Relaxed structures from a DFT study of interstitial O near the interface of amorphous HfO2 on amorphous InGaZnO4

They can include metastable forms and reference structures, such as a clean host or a free molecule. Learned potentials proposed many of the starting structures, and made any amorphous part.

A periodic cell (Ga20Hf40In20O161Zn20, charge -2), relaxed in r2SCAN:
261
Lattice="11 0 0 0 11 0 0 0 26.3517" pbc="T T T"
O 7.909 0.976 0.01
O 6.122 8.347 0.091
In 1.794 9.282 0.201
O 5.222 0.039 0.449
O 4.442 5.703 0.423
Ga 0.958 4.318 0.706
O 3.514 8.26 0.686
In 9.485 2.165 0.838
O 10.463 5.588 0.861
Zn 5.319 1.985 1.009
O 0.285 7.956 1.081
O 7.673 9.758 1.531
Zn 7.063 7.501 1.603
O 7.268 5.41 1.712
In 9.764 9.565 1.815
O 0.834 10.278 1.821
In 2.007 0.999 1.944
O 1.932 5.394 1.929
In 4.879 9.581 1.865
O 1.02 2.878 2.031
Zn 7.329 0.567 2.081
O 6.819 2.432 2.199
Ga 9.086 5.505 2.22
In 3.739 6.59 2.233
O 3.803 2.081 2.28
O 8.892 7.455 2.255
Ga 0.727 6.76 2.426
O 9.341 0.826 2.602
O 9.393 3.644 2.574
Zn 2.988 3.738 2.817
O 5.461 7.768 2.79
O 3.27 10.431 2.943
Zn 6.33 4.157 2.983
O 2.039 7.814 3.12
O 4.571 4.827 3.36
O 5.89 10.902 3.407
O 10.548 5.923 3.617
Ga 1.628 9.585 3.567
Zn 8.288 2.461 3.812
In 0.217 3.846 3.787
Zn 4.318 0.972 3.9
O 10.426 9.284 3.882
O 1.244 0.578 4.092
In 9.246 7.621 4.519
In 10.211 0.361 4.575
O 2.107 4.02 4.568
O 7.798 6.09 4.555
O 6.967 3.438 4.798
O 3.799 6.831 4.828
In 5.936 7.261 4.78
O 7.428 8.728 4.949
Ga 6.872 10.427 4.857
O 8.198 0.731 5.191
O 10.287 2.627 5.166
In 3.821 4.822 5.418
O 2.046 9.345 5.441
O 3.724 1.644 5.596
Ga 7.402 4.824 5.861
In 1.994 0.519 6.09
Ga 3.06 7.941 6.052
O 5.757 5.628 6.25
O 6.008 0.02 6.371
O 10.025 7.469 6.494
O 10.94 10.666 6.463
O 4.806 8.396 6.678
Zn 0.484 8.725 6.785
Ga 10.68 3.031 6.926
Ga 7.619 1.049 7.002
Zn 4.628 2.436 7.062
O 1.952 7.286 7.344
O 0.21 4.713 7.445
O 8.47 4.88 7.369
Ga 4.877 10.07 7.445
O 3.566 4.341 7.463
O 1.014 1.851 7.562
O 6.504 2.389 7.63
Ga 9.901 6.05 7.62
O 9.223 2.159 7.714
Zn 5.507 6.843 7.749
O 3.117 10.583 7.688
Zn 1.973 5.444 8.001
O 8.353 10.666 8.048
In 10.332 0.331 8.363
O 7.098 7.324 8.704
O 0.579 9.46 8.798
Zn 2.151 2.091 9.047
O 4.11 2.421 9.033
In 7.948 3.429 8.951
O 5.676 10.326 9.065
O 4.485 6.255 9.281
In 7.529 9.22 9.264
Ga 2.356 9.893 9.261
Ga 4.471 4.318 9.425
O 10.191 6.623 9.404
Zn 5.624 1.23 9.512
O 6.364 4.524 9.856
O 2.276 5.383 10.043
O 3.646 8.784 9.951
Ga 10.835 8.31 10.081
O 2.277 0.414 10.247
O 10.173 0.926 10.31
O 7.216 1.923 10.291
Ga 3.103 7.051 10.514
In 6.284 6.601 10.563
O 9.232 9.094 10.589
O 9.094 3.883 10.699
O 1.579 2.744 10.793
Ga 9.547 5.634 10.879
O 1.362 7.861 11.009
Ga 4.837 9.791 11.096
O 6.447 8.789 11.151
O 4.423 3.7 11.308
O 5.082 0.602 11.362
In 8.473 0.76 11.404
Ga 1.519 4.444 11.433
Zn 0.726 0.81 11.471
In 3.448 1.829 11.563
O 8.108 6.492 11.607
Zn 6.518 3.309 11.711
O 4.423 6.613 11.883
O 10.944 5.179 12.056
O 0.516 10.073 12.37
In 8.461 8.472 12.539
O 3.991 9.389 12.722
Ga 4.195 4.985 12.794
O 7.831 2.172 12.917
In 9.633 3.341 12.903
Ga 1.069 8.421 12.879
O 2.497 4.094 13.02
O 10.974 1.734 13.121
O 8.428 10.597 13.141
O 5.985 4.463 13.285
O 10.311 7.701 13.28
O 2.702 1.206 13.38
O 1.856 6.79 13.441
Zn 5.276 8.222 13.446
Zn 10.402 10.812 13.732
Zn 7.285 5.919 13.822
O 7.03 7.786 13.846
O 8.966 5.025 13.969
Zn 3.143 10.422 14.119
Hf 0.06 5.95 14.175
Hf 1.685 2.635 14.375
O 0.12 3.95 14.434
O 4.16 5.644 14.631
Hf 7.435 1.004 14.727
O 1.855 8.912 14.727
O 5.838 2.3 15.202
Hf 2.929 7.193 15.212
O 4.639 8.292 15.334
O 0.197 10.8 15.429
O 8.798 2.482 15.494
Hf 5.321 4.228 15.475
O 5.93 10.828 15.646
O 3.308 3.03 15.752
O 1.556 5.775 15.762
O 8.606 10.951 15.836
O 7.031 5.283 15.863
O 10.075 6.197 15.982
O 3.15 10.932 16.011
Hf 9.034 4.461 16.082
O 0.879 2.117 16.167
Hf 4.56 1.25 16.511
Hf 10.055 1.103 16.558
Hf 5.857 9.028 16.737
Hf 1.3 9.713 16.689
O 7.553 8.091 16.878
O 2.415 7.856 17.139
O 10.838 8.269 17.216
O 10.858 4.186 17.382
O 5.255 4.263 17.449
Hf 0.598 6.399 17.434
Hf 1.838 3.266 17.553
O 8.306 4.574 17.939
O 5.111 7.394 17.88
O 10.494 10.63 17.944
O 5.879 1.437 18.05
Hf 6.704 6.039 18.085
Hf 9.038 8.753 18.126
O 3.449 2.111 18.219
O 9.348 1.962 18.292
O 2.245 10.271 18.365
O 2.07 5.116 18.518
O 5.098 9.912 18.476
O 7.956 10.367 18.676
O 1.044 2.165 18.983
Hf 3.539 8.494 18.984
O 8.122 7.13 19.119
Hf 5.226 3.16 19.186
Hf 9.901 3.777 19.206
O 10.606 5.973 19.245
Hf 9.636 0.47 19.658
Hf 2.552 0.8 19.718
O 5.85 5.247 19.71
O 1.662 7.731 19.672
Hf 6.324 0.214 19.769
O 9.971 8.729 20
O 6.855 2.461 20.177
O 4.558 1.244 20.379
Hf 1.417 5.734 20.377
O 8.663 4.742 20.466
O 0.469 0.121 20.636
O 4.274 7.555 20.625
O 3.017 9.883 20.614
O 9.661 2.256 20.771
O 4.12 3.791 20.772
O 0.429 4.058 20.801
Hf 9.272 6.661 20.823
O 8.113 0.177 20.997
Hf 0.766 9.068 21.032
O 6.005 9.849 21.417
O 2.295 1.918 21.47
Hf 4.725 5.675 21.555
Hf 7.656 3.487 21.712
O 0.182 6.949 21.722
O 7.928 7.747 21.841
Hf 0.398 2.242 21.851
O 2.596 5.893 21.977
Hf 4.2 9.162 22.234
Hf 4.159 2.29 22.324
O 6.556 5.129 22.259
Hf 7.93 9.707 22.383
O 2.09 8.637 22.579
O 10.097 9.477 22.56
O 4.075 0.16 22.829
O 8.98 5.525 22.839
O 6.211 2.379 22.853
O 5.129 7.324 23.066
O 4.197 4.242 23.201
O 8.76 2.828 23.294
O 0.618 0.783 23.446
Hf 1.573 6.909 23.433
O 0.439 3.355 23.537
Hf 7.291 6.64 23.533
O 8.54 0.043 23.99
O 7.292 8.692 24.1
O 3.304 2.057 24.287
Hf 9.73 4.38 24.353
Hf 10.426 10.383 24.356
O 6.151 0.246 24.54
O 3.975 9.206 24.503
Hf 7.323 1.947 24.559
O 0.132 5.984 24.579
O 2.997 6.309 24.694
Hf 4.159 0.186 24.854
O 5.943 5.773 24.875
O 0.648 8.597 24.865
Hf 1.234 2.011 25.001
Hf 4.066 4.319 25.164
O 8.544 6.284 25.238
Hf 4.64 7.375 25.323
O 8.285 3.546 25.645
O 5.611 3.014 25.711
Hf 7.301 9.971 25.773
O 10.81 0.766 25.906
Hf 10.199 7.241 25.853
O 9.334 9.209 25.899
O 10.808 3.3 25.96
O 2.323 3.656 25.978
O 2.427 0.357 26.113
Zn 6.898 4.793 26.277

A periodic cell (Ga20Hf40In20O161Zn20), relaxed in HSE06:
261
Lattice="11 0 0 0 11 0 0 0 26.3517" pbc="T T T"
O 7.905 1.094 0.059
O 6.05 8.412 0.101
In 1.707 9.318 0.232
O 4.356 5.742 0.402
O 5.195 0.088 0.469
O 3.429 8.294 0.645
Ga 0.809 4.34 0.667
In 9.608 2.077 0.934
O 10.331 5.585 0.854
Zn 5.228 2.021 1.005
O 0.176 7.957 1.113
O 7.655 9.786 1.495
Zn 6.965 7.491 1.59
O 7.176 5.414 1.672
In 4.843 9.567 1.806
O 0.735 10.275 1.84
In 1.877 1.009 1.921
O 0.715 2.813 1.94
O 1.818 5.387 1.884
In 9.691 9.534 1.873
Zn 7.283 0.598 2.06
O 3.629 2.126 2.186
Ga 8.981 5.496 2.22
In 3.623 6.641 2.15
O 8.765 7.444 2.316
O 6.577 2.397 2.421
Ga 0.633 6.752 2.448
O 9.275 0.802 2.642
O 9.184 3.637 2.671
Zn 2.889 3.792 2.718
O 5.351 7.757 2.785
O 3.193 10.413 2.814
Zn 6.189 4.222 2.893
O 1.968 7.809 3.095
O 4.46 4.904 3.311
O 5.862 10.826 3.379
O 10.447 5.907 3.608
Ga 1.611 9.594 3.569
Zn 4.25 0.909 3.693
In 0.06 3.814 3.766
Zn 8.046 2.471 3.913
O 10.307 9.274 3.929
O 1.198 0.568 4.089
O 1.969 4.025 4.43
In 9.109 7.592 4.514
In 10.172 0.364 4.594
O 7.647 6.013 4.551
In 5.798 7.264 4.78
O 3.672 6.875 4.909
Ga 6.821 10.413 4.856
O 7.307 8.69 4.985
O 6.667 3.333 5.08
O 8.15 0.727 5.215
O 10.232 2.624 5.215
In 3.651 4.864 5.285
O 3.759 1.478 5.414
O 2.017 9.383 5.439
Ga 7.216 4.859 5.92
In 2.001 0.566 6.088
Ga 2.987 7.999 6.148
Zn 5.203 2.354 6.28
O 5.604 5.695 6.29
O 6.016 0.037 6.392
O 9.921 7.469 6.463
O 10.93 10.724 6.493
O 4.725 8.437 6.767
Zn 0.372 8.775 6.755
O 3.568 3.604 6.929
Ga 10.644 3.026 6.962
Ga 7.678 0.973 7.079
O 8.319 4.896 7.415
O 1.819 7.389 7.402
O 0.101 4.735 7.473
Ga 4.859 10.127 7.484
O 0.983 1.875 7.631
Ga 9.777 6.062 7.588
O 3.109 10.664 7.722
O 6.462 2.248 7.75
O 9.18 2.16 7.762
Zn 5.429 6.878 7.825
O 3.491 4.696 7.881
O 8.421 10.604 8.09
Zn 1.714 5.635 8.225
In 10.363 0.374 8.427
O 7.112 7.272 8.728
O 0.576 9.52 8.834
In 7.817 3.439 8.944
O 5.708 10.385 9.077
Zn 2.057 2.188 9.158
O 10.253 6.664 9.339
In 7.529 9.182 9.254
Ga 2.356 9.961 9.275
Zn 5.538 1.36 9.466
O 4.516 6.398 9.468
O 3.953 2.609 9.572
Ga 4.234 4.478 9.705
O 3.627 8.896 10.047
Ga 10.876 8.336 10.077
O 6.151 4.463 10.154
O 2.302 5.483 10.188
O 2.158 0.431 10.31
O 7.207 1.939 10.302
O 10.091 0.907 10.398
O 9.051 3.96 10.576
In 6.352 6.629 10.626
O 9.25 9.021 10.605
Ga 3.143 7.174 10.662
Ga 9.633 5.685 10.792
O 1.427 2.745 10.952
O 1.364 7.956 11.106
O 6.5 8.796 11.118
Ga 4.924 9.853 11.113
O 5.087 0.674 11.347
In 8.331 0.637 11.373
Zn 0.638 0.628 11.554
In 3.4 1.807 11.567
O 8.201 6.43 11.647
Zn 6.748 3.317 11.748
Ga 1.696 4.404 11.653
O 3.659 4.02 11.856
O 10.972 5.172 11.944
O 4.559 6.798 12.002
In 9.8 3.243 12.465
In 8.591 8.46 12.564
O 0.269 9.988 12.59
O 4.231 9.448 12.792
O 7.931 2.163 12.902
Ga 4.485 5.231 12.926
Ga 1.036 8.366 12.989
O 8.12 10.517 13.044
O 10.815 1.631 13.187
O 6.193 4.524 13.211
O 2.699 1.072 13.352
O 10.392 7.491 13.372
O 2.004 6.734 13.451
Zn 5.503 8.246 13.481
O 1.36 3.976 13.563
Zn 7.768 5.815 13.751
O 7.225 7.646 13.835
O 9.414 4.605 14.006
Zn 10.291 10.782 13.974
Hf 0.24 5.737 14.127
Zn 3.293 10.346 14.165
Hf 1.462 2.167 14.463
Hf 7.438 0.978 14.656
O 4.221 5.476 14.736
O 1.847 8.882 14.748
O 5.674 2.269 15.104
Hf 2.983 7.155 15.268
O 4.719 8.195 15.322
Hf 5.679 4.244 15.425
O 8.992 10.919 15.413
O 0.697 0.355 15.516
O 8.46 2.381 15.719
O 7.352 5.216 15.686
O 6.104 10.838 15.73
O 1.645 5.682 15.825
O 2.901 2.632 15.86
O 0.123 2.842 15.906
O 10.209 6.032 15.908
O 3.369 10.74 16.068
Hf 9.197 4.294 16.205
Hf 4.532 1.27 16.545
Hf 10.039 1.196 16.581
Hf 1.313 9.757 16.718
Hf 5.839 9.041 16.776
O 7.516 8.062 16.934
O 2.402 7.873 17.133
O 10.81 8.277 17.131
O 5.402 4.303 17.358
Hf 0.6 6.429 17.446
Hf 1.778 3.372 17.482
O 10.888 4.35 17.655
O 10.495 10.623 17.804
O 5.097 7.42 17.916
O 5.858 1.484 18.049
O 8.315 4.633 17.966
Hf 9.044 8.769 18.133
Hf 6.747 6.117 18.168
O 9.338 1.987 18.296
O 3.479 2.298 18.27
O 2.263 10.274 18.352
O 2.107 5.167 18.55
O 5.107 9.934 18.514
O 1.037 1.982 18.624
O 7.965 10.413 18.557
Hf 3.546 8.515 19.015
Hf 5.223 3.225 19.166
O 8.13 7.203 19.203
Hf 9.831 3.775 19.303
O 10.588 6.152 19.316
Hf 9.678 0.41 19.639
Hf 6.316 0.259 19.748
Hf 2.56 0.852 19.684
O 5.841 5.304 19.711
O 1.665 7.785 19.683
O 9.988 9.007 19.955
O 6.842 2.517 20.181
O 4.561 1.282 20.372
Hf 1.375 5.782 20.37
O 8.636 4.774 20.529
O 0.535 0.183 20.603
O 3 9.935 20.611
O 9.723 2.192 20.735
O 0.421 4.045 20.715
O 4.256 7.605 20.655
O 4.17 3.837 20.794
O 8.109 0.178 20.917
Hf 9.254 6.678 20.909
Hf 0.799 9.137 21.03
O 2.273 2.01 21.38
O 5.99 9.927 21.433
Hf 4.662 5.73 21.595
Hf 7.523 3.568 21.746
O 0.154 7.036 21.738
Hf 0.382 2.244 21.872
O 7.923 7.833 21.862
O 2.538 5.94 21.978
Hf 4.184 9.234 22.249
Hf 4.125 2.339 22.321
O 6.5 5.225 22.283
Hf 7.9 9.781 22.382
O 2.077 8.694 22.593
O 10.073 9.561 22.56
O 4.043 0.236 22.839
O 8.937 5.625 22.841
O 6.164 2.447 22.891
O 5.08 7.397 23.077
O 8.743 2.871 23.206
O 4.137 4.29 23.208
O 0.599 0.818 23.444
Hf 1.522 6.972 23.442
O 0.411 3.395 23.521
Hf 7.239 6.737 23.555
O 8.51 0.121 24.007
O 7.23 8.784 24.097
O 3.247 2.115 24.294
Hf 9.678 4.418 24.315
Hf 10.395 10.41 24.364
O 3.971 9.279 24.486
O 6.121 0.335 24.584
Hf 7.345 1.99 24.551
O 0.087 6.019 24.585
O 2.944 6.356 24.682
Hf 4.124 0.246 24.868
O 5.879 5.864 24.872
O 0.613 8.628 24.88
Hf 1.194 2.052 24.993
Hf 3.966 4.366 25.169
O 8.48 6.396 25.226
Hf 4.577 7.433 25.297
O 8.165 3.665 25.487
O 5.514 3.106 25.774
Hf 10.141 7.278 25.844
Hf 7.272 10.031 25.777
O 10.813 0.774 25.915
O 10.678 3.304 25.909
O 9.298 9.249 25.869
O 2.214 3.697 25.984
O 2.382 0.37 26.112
Zn 6.791 4.811 26.231

A periodic cell (Ga20Hf40In20O161Zn20), relaxed in HSE06:
261
Lattice="11 0 0 0 11 0 0 0 26.3517" pbc="T T T"
O 7.859 1.06 0.044
O 6.069 8.426 0.071
In 1.736 9.344 0.217
O 4.381 5.765 0.416
O 5.176 0.113 0.451
Ga 0.905 4.373 0.721
O 3.448 8.311 0.658
In 9.486 2.199 0.868
O 10.415 5.638 0.905
Zn 5.262 2.04 1.015
O 0.224 8.015 1.094
O 7.658 9.787 1.498
Zn 7.036 7.566 1.57
O 7.224 5.462 1.689
In 4.838 9.607 1.798
In 9.724 9.62 1.832
O 0.77 10.34 1.814
In 1.922 1.065 1.926
O 1.884 5.439 1.945
O 0.905 2.936 2.05
Zn 7.309 0.607 2.063
O 3.699 2.153 2.225
In 3.665 6.655 2.201
Ga 9.024 5.539 2.261
O 8.843 7.49 2.286
O 6.685 2.447 2.359
Ga 0.667 6.803 2.426
O 9.311 0.835 2.569
O 9.266 3.679 2.664
O 5.409 7.802 2.734
Zn 2.908 3.787 2.849
O 3.211 10.455 2.832
Zn 6.222 4.24 2.876
O 1.976 7.873 3.105
O 4.507 4.893 3.345
O 5.873 10.874 3.36
Ga 1.588 9.655 3.541
O 10.511 5.965 3.632
Zn 4.262 0.935 3.744
In 0.144 3.902 3.819
Zn 8.099 2.541 3.911
O 10.374 9.343 3.899
O 1.225 0.646 4.08
In 10.199 0.431 4.549
O 7.77 6.045 4.498
In 9.197 7.651 4.491
O 2.046 4.102 4.612
In 5.902 7.334 4.698
O 3.758 6.92 4.781
Ga 6.862 10.458 4.813
O 7.396 8.75 4.92
O 6.693 3.397 5.057
O 8.182 0.769 5.179
O 10.229 2.639 5.156
In 3.802 4.93 5.37
O 2.009 9.459 5.409
O 3.773 1.551 5.454
Ga 7.269 4.92 5.871
Ga 3.039 8.071 5.963
In 2.008 0.637 6.093
O 5.724 5.875 6.215
O 6.053 0.051 6.349
Zn 5.163 2.477 6.363
O 9.926 7.547 6.479
O 10.952 10.796 6.479
O 4.739 8.527 6.65
Zn 0.409 8.832 6.712
Ga 10.621 3.009 6.91
Ga 7.683 0.961 7.049
O 4.064 3.993 7.189
O 10.985 4.779 7.208
O 1.897 7.369 7.203
O 8.284 4.922 7.418
Ga 4.867 10.186 7.433
O 1.006 1.961 7.632
Ga 9.698 6.113 7.56
O 9.191 2.157 7.745
Zn 1.624 5.61 7.698
Zn 5.428 7.036 7.745
O 3.117 10.688 7.694
O 6.489 2.218 7.75
O 8.441 10.598 8.062
In 10.379 0.37 8.421
O 7.084 7.302 8.692
O 0.613 9.472 8.781
In 7.834 3.414 8.918
Ga 4.401 4.34 9.017
O 5.718 10.366 9.036
Zn 2.007 2.356 9.222
O 2.377 4.648 9.202
O 4.372 6.289 9.202
In 7.539 9.196 9.249
Ga 2.378 9.991 9.249
O 10.242 6.61 9.313
Zn 5.536 1.304 9.48
O 3.998 2.561 9.559
O 6.149 4.459 9.928
Ga 10.895 8.29 10.028
O 3.643 8.867 9.98
O 2.153 0.436 10.295
O 7.183 1.937 10.316
O 2.02 5.51 10.301
O 10.089 0.859 10.386
In 6.306 6.559 10.521
Ga 3.155 7.127 10.518
O 9.015 3.916 10.609
O 9.27 8.972 10.559
Ga 9.62 5.642 10.785
O 1.346 2.679 11.054
O 1.384 7.912 11.062
O 6.486 8.745 11.088
Ga 4.909 9.786 11.121
O 5.067 0.6 11.362
In 8.337 0.652 11.384
Zn 0.643 0.62 11.566
In 3.405 1.788 11.568
O 8.154 6.394 11.585
Zn 6.755 3.325 11.691
Ga 1.636 4.295 11.838
O 4.53 6.688 11.805
O 10.919 5.144 11.989
O 3.472 3.894 12.127
In 9.786 3.229 12.532
In 8.553 8.411 12.494
O 0.286 9.958 12.58
O 4.202 9.346 12.791
O 7.903 2.144 12.916
Ga 4.447 5.203 12.861
Ga 1.027 8.321 12.948
O 8.117 10.474 13.015
O 6.167 4.512 13.122
O 10.74 1.565 13.22
O 2.647 1.015 13.338
O 10.358 7.484 13.347
O 1.966 6.684 13.445
Zn 5.53 8.274 13.547
O 1.155 3.911 13.684
Zn 7.719 5.778 13.732
O 7.223 7.615 13.82
Zn 10.216 10.702 13.939
O 9.345 4.603 14.043
Zn 3.254 10.304 14.142
Hf 0.175 5.746 14.161
Hf 1.407 2.066 14.497
Hf 7.399 0.972 14.654
O 4.239 5.524 14.681
O 1.83 8.845 14.738
O 5.635 2.262 15.095
Hf 2.961 7.142 15.259
Hf 5.627 4.24 15.418
O 4.701 8.201 15.353
O 8.935 10.885 15.405
O 0.639 0.302 15.521
O 8.411 2.355 15.738
O 7.305 5.187 15.689
O 6.06 10.824 15.72
O 1.616 5.689 15.831
O 2.852 2.605 15.861
O 10.166 6.019 15.941
O 0.081 2.774 15.964
O 3.32 10.735 16.051
Hf 9.161 4.265 16.226
Hf 4.496 1.257 16.537
Hf 9.979 1.148 16.588
Hf 1.305 9.731 16.72
Hf 5.83 9.038 16.801
O 7.506 8.048 16.943
O 2.397 7.862 17.137
O 10.798 8.262 17.142
O 5.335 4.283 17.34
Hf 1.739 3.345 17.494
Hf 0.586 6.415 17.463
O 10.863 4.342 17.663
O 10.469 10.604 17.826
O 5.091 7.416 17.935
O 5.831 1.474 18.04
O 8.284 4.615 17.983
Hf 9.033 8.758 18.145
Hf 6.741 6.114 18.173
O 9.325 1.978 18.315
O 3.45 2.273 18.266
O 2.242 10.268 18.355
O 5.083 9.933 18.52
O 2.085 5.145 18.555
O 7.945 10.401 18.56
O 1.013 1.99 18.687
Hf 3.532 8.505 19.024
Hf 5.196 3.211 19.158
O 8.122 7.185 19.209
Hf 9.825 3.769 19.324
O 10.579 6.131 19.334
Hf 9.669 0.41 19.655
Hf 2.546 0.842 19.692
O 5.833 5.284 19.706
O 1.655 7.77 19.686
Hf 6.302 0.26 19.751
O 9.974 8.98 19.971
O 6.822 2.502 20.169
O 4.544 1.28 20.37
Hf 1.373 5.771 20.383
O 0.52 0.175 20.62
O 8.636 4.768 20.56
O 2.989 9.923 20.613
O 0.413 4.039 20.736
O 4.25 7.596 20.665
O 9.698 2.193 20.773
O 4.156 3.837 20.796
O 8.097 0.179 20.917
Hf 9.254 6.678 20.928
Hf 0.789 9.127 21.042
O 2.265 2.007 21.384
O 5.983 9.926 21.435
Hf 4.662 5.724 21.603
Hf 7.499 3.55 21.74
O 0.159 7.035 21.749
Hf 0.38 2.238 21.881
O 7.909 7.832 21.855
O 2.538 5.935 21.99
Hf 4.111 2.337 22.322
O 6.511 5.224 22.282
Hf 4.181 9.229 22.253
Hf 7.903 9.783 22.383
O 2.078 8.69 22.596
O 10.073 9.569 22.561
O 4.028 0.228 22.832
O 6.139 2.43 22.877
O 8.961 5.665 22.877
O 5.096 7.399 23.091
O 4.15 4.298 23.214
O 8.663 2.94 23.276
O 0.613 0.828 23.454
O 0.371 3.394 23.537
Hf 1.529 6.975 23.456
Hf 7.251 6.739 23.558
O 8.507 0.124 24
O 7.273 8.77 24.1
O 3.25 2.117 24.283
Hf 9.69 4.432 24.36
Hf 10.392 10.436 24.366
O 3.952 9.278 24.497
O 6.114 0.316 24.554
Hf 7.275 2.015 24.588
O 0.093 6.035 24.605
O 2.959 6.357 24.688
Hf 4.116 0.251 24.86
O 5.898 5.846 24.878
O 0.615 8.645 24.878
Hf 1.199 2.074 25.013
Hf 4.018 4.381 25.18
O 8.492 6.34 25.275
Hf 4.585 7.438 25.317
O 5.573 3.079 25.73
O 8.262 3.593 25.651
Hf 7.277 10.039 25.766
O 10.769 0.836 25.901
Hf 10.157 7.294 25.87
O 9.308 9.264 25.88
O 10.76 3.362 25.969
O 2.273 3.707 25.994
O 2.372 0.407 26.105
Zn 6.909 4.885 26.233
